First-principles data

When an extra Mo atom in amorphous Sc2O3 (charge +3, Fermi level at mid-gap, mean over cells' lowest sites) is calculated with HSE06 on r2SCAN geometries (remark: not checked against measurements; a learned potential made the glass), the dissolution energy with respect to a free Mo atom is -6.13 eV. We ran HSE06 on interstitial Si near the interface of SiO2 on Si3N4 (6.6 Å into the amorphous Si3N4 from interface 2, bonded to 4 N at charge +4, bonded to 1 H + 2 N + 1 Si at charge -2, Fermi level at the VBM of amorphous Si3N4, against Si) (remark: one site in one model; includes a wider rearrangement of the stack; the defect moves or rebonds away from this site; not converged with the cell's size; its depth differs with its charge; not checked against measurements) and found that its E_form(q = -2) is 6.81 eV. We ran HSE06 on r2SCAN geometries on a Zn atom (bonded to 4 O; 3.78 Å from the defect) at an O vacancy with one H 3.1 Å away (charge -1; as H on metal; the missing O was bonded to 1 In, 1 Ga and 2 Zn; the metals nearest to the vacant site are In at 1.7 Å, In at 2.1 Å, Zn at 2.2 Å, Ga at 2.7 Å and Zn at 3.2 Å) in In-Ga-Zn oxide (amorphous, 1:1:2 metal atomic ratio) (remark: such values missed their lab check; a learned potential made the glass; metals trap two of the electrons, and in HSE06 such forms are almost never as stable as charge +1; includes a lasting rearrangement of the glass) and found that its nuclear quadrupole coupling constant C_Q of ⁶⁷Zn is -25.5 MHz. We ran r2SCAN on the sulfur interstitial in molybdenum disilicide (#139) (in equilibrium with S2 at 1 bar, compound phases excluded) (remark: not checked against measurements) and found that its common logarithm of the equilibrium S-to-host atom ratio in solid solution at 100 °C is -84.9, its common logarithm of the equilibrium S-to-host atom ratio in solid solution at 400 °C is -49.2 and its common logarithm of the equilibrium S-to-host atom ratio in solid solution at 800 °C is -32.6. When substitutional fluorine on the oxygen site in zircon (ZrSiO4) (N↑ − N↓ equivalent to 0 μB at q = +1 and 1 μB at q = 0) is calculated with DD-r2SCAN (remark: one charge is never the lowest (negative U); the carrier changes its orbital on the way; from an extrapolated curve; such barriers missed their lab check, and real ones can be far lower), the classical e⁻ capture barrier (CCD curve crossing, q_initial = +1) is 0.02 eV. We ran LAK on r2SCAN geometries on an O atom (bonded to 3 In; 2.77 Å from the defect) at interstitial H (charge -1; as H on metal; nearest metals In at 1.9 Å, In at 2.0 Å, In at 2.8 Å, In at 3.0 Å and In at 3.3 Å) in amorphous In2O3 (a-In2O3) (remark: such values missed their lab check; a learned potential made the glass; usually not the lowest form at this charge) and found that its nuclear quadrupole coupling constant C_Q of ¹⁷O is 4.25 MHz. When substitutional vanadium on the boron site in cubic boron nitride (charge 0, spin 1, about Td symmetry, nucleus: B with 4 N at 1.55 to 1.57 Å, 4.44 Å from the atom with the most spin, mean of 12 alike) is calculated with HSE06 (remark: in a test radical the isotropic part was over 25% off the all-electron value), the A(¹¹B) principal value (smallest in magnitude) is -0.12 MHz, the principal ¹¹B hyperfine coupling constant with the second-largest absolute value is -0.17 MHz, the ¹¹B principal hyperfine component Azz (largest in magnitude) is 0.68 MHz and the core contribution to A_iso(¹¹B) is 0.00 MHz. We ran PBEsol at r2SCAN's lattice on substitutional boron on the gallium site next to substitutional manganese on the gallium site in gallium nitride (charge 0, C1 symmetry, local vibrational mode: the 3rd highest of 9) (remark: may lie within the host's longitudinal optical band) and found that its harmonic wavenumber ν̃ is 735 cm^-1. We ran rev-vdW-DF2 on r2SCAN+rVV10 geometries on the reaction Zr-O + HCl → Zr-Cl + H-O of one molecule with one Zr-O bond in non-crystalline Zr2Al2O7 (for one 2.17 Å bond chosen as representative, with 8 O around the Zr under attack and 1 Al plus 2 Zr around the leaving O, at 97° and 112° to the bond) (remark: the same calculation in r2SCAN+rVV10 missed its lab check on reaction energies; a learned potential made the glass; other bonds change too; the search is unsure in glasses with a metal; the molecule splits at another bond first; the attacked bond doesn't fully break) and found that its net reaction energy E_rxn (reference: molecule in vacuum and empty glass matrix, negative values favorable) is 2.31 eV. When a C atom (in C4H10Al; bonded to 2 H, C and Al) of reacted AlEt3 (split into C4H10Al (on Ga and O) and C2H5 (on Ga)) on clean β-Ga2O3(010) slab (adsorbed at a surface density of 0.73 × 10¹⁴ per cm²) is calculated with r2SCAN ΔSCF on r2SCAN+rVV10 geometries (remark: not checked against measurements; the surface is metastable, as it has a lower form; other products may be lower), the C 1s binding energy minus that of C with bonds to 2 H, C and Al in triethylaluminium vapour is 0.07 eV, the initial-state contribution to the C 1s core-level shift relative to C bonded to 2 H, C and Al in gaseous AlEt3 is 0.99 eV and the final-state (screening) contribution to the C 1s core-level shift relative to C bonded to 2 H, C and Al in gaseous AlEt3 is -0.92 eV. We ran r2SCAN on substitutional copper on the tantalum site in ferroelectric lithium tantalate (remark: the spin is unsure) and found that its number of unpaired electrons in the +3 charge state is 3, its number of unpaired electrons in the +2 charge state is 2, its number of unpaired electrons in the -2 charge state is 2, its number of unpaired electrons in the -3 charge state is 1, its number of unpaired electrons in the -4 charge state is 0.0 and its on-site magnetic moment of Cu in the +3 charge state, integrated over the PAW sphere is 0.95 Bohr magnetons. When tellurium at a substitutional site next to tellurium at a substitutional site in silicon (energetically preferred configuration in each charge state) is calculated with HSE06, the relaxation volume in charge state +2 with the Fermi level at the valence band maximum is 26.0 Å^3, the charge-state +2 relaxation volume, Fermi level pinned to the conduction band edge is 20.3 Å^3, the sensitivity of the defect formation energy to biaxial tensile strain in the (001) plane, charge state +2, electron chemical potential at the VBM is -200 meV/%, the strain sensitivity of the defect formation energy under [110] uniaxial tensile stress, signed minimum over orientations (q = +2, Fermi level at VBM) is -117 meV/% and the max. dE_f/dε over orientations (uniaxial stress ∥ [110], tensile ε > 0, q = +2, EF = E_VBM) is -69 meV/%. We ran r2SCAN on an O atom (bonded to 4 Zn at 1.90 to 2.12 Å) in a-InZnO (In:Zn = 1:2) (defect-free, melt-quenched sample 4) (remark: such values missed their lab check; a learned potential made the glass) and found that its nuclear quadrupole coupling constant C_Q of ¹⁷O is -3.02 MHz and its asymmetry parameter η of the electric field gradient tensor is 0.28. When an O atom (bonded to 2 Ga and 1 Zn; 3.62 Å from the defect) at an O vacancy holding two H (charge +2; as one H on metal and a hydroxyl; the missing O was bonded to 2 Ga and 1 Zn; nearest metals Zn at 1.7 Å, Ga at 1.8 Å, Ga at 3.0 Å, Ga at 3.1 Å and Ga at 3.6 Å) in a-GaZnO (Ga:Zn = 1:1) is calculated with HSE06 on r2SCAN geometries (remark: such values missed their lab check; a learned potential made the glass; includes a lasting rearrangement of the glass), the nuclear quadrupole coupling constant C_Q of ¹⁷O is 6.37 MHz. We ran HISS on a Si vacancy near the interface of nitrided SiO2 on Si0.75Ge0.25(110) strained to Si (z = 2.7 Å into Si0.75Ge0.25 from interface 1, NN: 2 Ge + 2 Si, EF = Si0.75Ge0.25 VBM, against Si) (remark: one site in one model; not checked against measurements) and found that its E_form(q = -1) is 4.36 eV and its E_form(q = -2) is 5.58 eV. When substitutional carbon on the oxygen site next to substitutional yttrium on the hafnium site in m-hafnium oxide (charge 0, spin 1/2, on the O site with 3 Hf at a mean 2.08 Å, about C1 symmetry, nucleus: O with 3 Hf at 2.04 to 2.13 Å, 2.71 Å from the atom with the most spin) is calculated with PBEsol on HSE06 geometries (remark: the sign means little, as η is near 1), the ¹⁷O nuclear quadrupole coupling e²Qq/h is -0.56 MHz. We ran HSE06 on r2SCAN+rVV10 geometries on rock-salt AlN co-doped with 8.33 at.% Zn and 8.33 at.% Sn (cation basis) (fully relaxed, single Al40Zn4Sn4N48 SQS) (remark: the same calculation in r2SCAN+rVV10 missed its lab check) and found that its relative energy with respect to the wurtzite phase is 383.9 meV per formula unit. When the cadmium interstitial in titanium monosilicide (#62) is calculated with r2SCAN (remark: not checked against measurements; it pushes an atom of Si off its site), the Cd defect formation energy (reference: elemental bulk Cd) is 5.88 eV. We ran RPBE//rev-vdW-DF2 on the reaction Al(CH3CH(CH2)CH3)(iPr-amd)* → Al(CH3CH(CH2)CH3)* + iPr-amd* on Al/Cu-terminated θ-CuAl2(101) (iPr-amd: N,N'-diisopropylacetamidinate) (remark: the barrier may be too low, as DFT didn't follow the whole path) and found that its activation barrier relative to the adsorbed reactant is 1.08 eV. When the aqueous cleavage of the Ga-N bond of Ga(NH2)2(NH3)-NHGa(NH2)2(NH3) (a cluster model of GaN) by H2O2 (keeping its O-O bond) (3 additional explicit waters, etchant concentration 1 mol L⁻¹, via initial coordination of the entering ligand to the metal, not the lowest route located) is calculated with ωB97M-V/SMD//B3LYP-D4 (remark: this method missed its lab check; the metal has fewer neighbors than in many solids, so may react far more easily than its film; the metal may hold too few waters; ωB97M-V's barriers on metals are below measured ones; forms with a further bridge, which can be much lower, were left out), the Gibbs free energy of activation ΔG‡ at 25 °C for the greatest climb from the reactants or any previously reached minimum is 49.8 kJ mol⁻¹. We ran rev-vdW-DF2//r2SCAN+rVV10 on the reaction Hf(acnac)2* + F* + Hacnac(g) → Hf(acnac)3* + HF(g) (acnac = 4-iminopent-2-en-2-olate) at a top Hf atom (originally bonded to 6 F) on (100) HfF4 (periodic surface cell, 1.52 nm² in area) (remark: not checked against measurements; a state may be metastable) and found that its ligand-uptake reaction energy is 1.17 eV. We ran rev-vdW-DF2 on the reaction AlCl3* → AlCl2* + Cl* on Al/Co-terminated CoAl(110) precovered with 17.6 Co per nm² (0.91 nm² cell) (remark: this method missed its lab check on clean surfaces' barriers; an adsorbed state may be short-lived; it may split as it lands; no saddle was found on the path; further bonds break past the saddle) and found that its peak energy of the proposed reaction pathway with respect to the adsorbed reactant is 0.25 eV. We ran ωB97M-V/C-PCM//B3LYP-D4 on Ge–H oxidation in Ge(SiH3)2(OH)–H (SiGe cluster model) by H2O2(aq) (1 M etchant, +3 explicit H2O, multi-step oxidation) (remark: this method missed its lab check; the change with temperature is unreliable; probably too high, as this functional overestimates saddles with a long O-O bond; ωB97M-V's barriers for Ge and SiGe are far above those from measured etch rates) and found that its log10(k_Eyring/s⁻¹) per bond at 80 °C with 1 mol/L etchant is -11.4. When Ge/c-TaN(100) (single adatom, clean distorted surface) is calculated with rev-vdW-DF2 (remark: not checked against measurements; a soft, vacancy-free slab, unlike the real crystal), the Ead, free-atom reference (negative for exothermic adsorption) is -3.833 eV.